First-principles data

Formula, Space group, Case, Functional, Remark, Result, experiment
SnSi6C7, R3m, -1.5% uniaxial strain along [11-20], GGA-PBE, -, reciprocal of the direction-averaged inverse hole effective mass 0.609 mₑ; total energy per atom referenced to zero strain 3.311 meV per atom; stress along the uniaxial loading direction (positive for tension) -6.253 GPa, -
CsCl-type CoFe, -, -3% axial strain in the [110] direction, r²SCAN, -, net magnetization 2.40 μ_B/atom, unstrained CoFe (Pm-3m): saturation moment per atom 2.4 μB (nearly complete atomic order)
Ru2CoCu, Pmm2, -, WC, -, net magnetization 0.39 μ_B/atom, -
Cs2Pb2Br3I3, Cmmm, -, GGA-PBE, doubtful: it includes the strain energy of another functional's geometry, enthalpy of formation -1.26 eV/atom, -